First-principles data

| crystal | space group | method | energy of formation [eV/atom] |
|---|---|---|---|
| barium calcium carbonate | R3m | r2SCAN+rVV10 | -2.43 |
| intermetallic CeMg$_4$NiAg$_4$ | P4/m | DFT (r2SCAN) | -0.13 |